Simulation summary

Fe<sub>4</sub>Ge<sub>3</sub> (#115) by r2SCAN -> volume 14.5 Å³ per atom
Na<sub>3</sub>MoN<sub>3</sub> (#36), (011) face by r2SCAN (remark: may be polar) -> surface energy 1.10 J/m²
Cd<sub>2</sub>OTe (#122) by r2SCAN -> bulk modulus 66 GPa
Co<sub>3</sub>Ni (#59) by r2SCAN -> density 9.23 g/cm³, energy above competing phases 6 meV/atom, cohesive energy 4.72 eV/atom, states at Fermi level 0.54 per eV per atom
SrAg<sub>5</sub>Bi<sub>3</sub> (#11) by r2SCAN -> volume 25.2 Å³ per atom
Ru2VO6 (Pc) by r2SCAN+U -> formation energy -1.68 eV per atom
Y<sub>2</sub>NbO<sub>5</sub> (#19) by r2SCAN -> computed band gap 0.26 eV
Sc<sub>48</sub>AgZn<sub>7</sub>Ga<sub>8</sub>C<sub>16</sub> (#225) by r2SCAN -> density 4.00 g/cm³, cohesive energy 5.03 eV/atom, states at Fermi level 0.707 per eV per atom
Li3YCo2Zr2N6 (Cm) by r2SCAN -> net magnetic moment 0.00 μB per atom
VCo<sub>8</sub>Al<sub>7</sub> (#221) by r2SCAN -> shear modulus 125 GPa, Young's modulus 306 GPa
ScPdBe2 (Fm-3m) by r2SCAN -> shear modulus 60 GPa, Young's modulus 156 GPa
ZnAl<sub>2</sub>Si<sub>2</sub> (#25) by r2SCAN -> net magnetic moment 0.00 μB per atom
Ga5BiP4 (P1) by r2SCAN+rVV10 -> density 5.29 g/cm³, energy above competing phases 36 meV/atom, cohesive energy 3.56 eV/atom, states at Fermi level 0.08 per eV per atom
alpha-MnMoO4-type chromium(III) vanadate by r2SCAN+DMFT at 600 K -> magnetic ions' share of the states at the poorer edge of that gap 31 %
Mn3Pd4Sn (Im-3m) by r2SCAN -> largest atomic moment 4.24 μB, magnetisation 0.00 T, size of the spin polarisation at Fermi level 0.00 %, lead of parallel spins over the best other order -61 meV per magnetic atom
Zr2SnO6 (P21/c) by r2SCAN+rVV10 -> volume 12.0 Å³ per atom
LuAlB<sub>2</sub>O<sub>6</sub> (#15) by r2SCAN -> net magnetic moment 0.00 μB per atom
MgCo2S4 (Fd-3m) by r2SCAN -> density 3.87 g/cm³, cohesive energy 4.06 eV/atom
Ba<sub>10</sub>Ni<sub>5</sub>O<sub>17</sub> (#12) by r2SCAN -> volume 16.1 Å³ per atom
Ca<sub>2</sub>Cu<sub>2</sub>Te<sub>3</sub> (#164) by r2SCAN -> density 5.24 g/cm³, energy above competing phases 35 meV/atom, cohesive energy 3.78 eV/atom, states at Fermi level 0.01 per eV per atom
ZrTaVO<sub>7</sub> (#13) by r2SCAN+rVV10 -> density 5.23 g/cm³, cohesive energy 6.99 eV/atom
Ti3CrC (P4/nmm) by r2SCAN -> density 5.08 g/cm³, energy above competing phases 81 meV/atom, cohesive energy 5.40 eV/atom, states at Fermi level 0.59 per eV per atom
InHfSbS<sub>5</sub> (#8) by r2SCAN+rVV10 -> density 4.88 g/cm³, energy above competing phases 82 meV/atom, cohesive energy 4.38 eV/atom
Y<sub>3</sub>MnO<sub>6</sub> (#12) by r2SCAN+U (remark: the magnetic order is undecided) -> largest atomic moment 3.32 μB, magnetisation 0.00 T, lead of parallel spins over the best other order -2 meV per magnetic atom
SmRu<sub>2</sub>Al<sub>2</sub>B (#123) by r2SCAN -> volume 16.1 Å³ per atom
S (P3121), (10-10) surface by r2SCAN+D4 -> ionization potential 5.83 eV
La2Fe4AlSi3 (Amm2) by r2SCAN (remark: the magnetic order is undecided) -> net magnetic moment 0.00 μB per atom
Mg<sub>2</sub>TaO<sub>4</sub> (#9) by r2SCAN -> computed least direct gap 1.18 eV
TiTe (titanium(II) telluride) (#194) by r2SCAN+rVV10 -> largest atomic moment 1.27 μB, magnetisation 0.00 T, size of the spin polarisation at Fermi level 0.00 %, lead of parallel spins over the best other order -91 meV per magnetic atom
MgMn<sub>2</sub>CSb (#123) by r2SCAN -> formation energy -0.09 eV per atom
ZnGaN<sub>2</sub> (#156) by r2SCAN -> formation energy -0.30 eV per atom
RuNb<sub>2</sub>O<sub>7</sub> (#14) by r2SCAN+rVV10 -> largest atomic moment 0.96 μB, magnetisation 0.00 T, size of the spin polarisation at Fermi level 0.00 %, lead of parallel spins over the best other order -76 meV per magnetic atom